Computed values

With r²SCAN, we obtain for the 90 O atoms in amorphous oxide with a metal composition of In:Ga:Zn = 2:1:3 (melt-quench model no. 2, without defects) (remark: not checked against measurements; a learned potential made the glass) a mean O 1s core-level binding-energy shift in the initial-state approximation for the 6 sites coordinated by 3 In and 1 Zn, referenced to the mean of all O sites of -0.02 eV, an average O 1s binding energy of the 5 atoms bound to 1 In, 1 Ga and 1 Zn relative to that of all O atoms (initial-state approximation) of -0.15 eV, an average O 1s binding energy of the 16 atoms bound to 1 In, 1 Ga and 2 Zn relative to that of all O atoms (initial-state approximation) of 0.31 eV, a mean O 1s core-level binding-energy shift in the initial-state approximation for the 3 sites coordinated by 1 In and 2 Zn, referenced to the mean of all O sites of -0.39 eV and a mean O 1s core-level binding-energy shift in the initial-state approximation for the 14 sites coordinated by 1 In and 3 Zn, referenced to the mean of all O sites of -0.12 eV. With HSE06, we obtain for a N monovacancy neighboring a Ga monovacancy in gallium nitride (GaN) (charge +1, spin 1/2, about C1 symmetry, nucleus: Ga with 4 N at 1.93 to 1.95 Å, 1.93 Å from the atom with the most spin) (remark: the isotropic part lacks core polarization) an A_iso(⁶⁹Ga) of -99.2 MHz and a Ga-69 dipolar hyperfine constant A_dip (A∥ = A_iso + 2A_dip) of 3.95 MHz.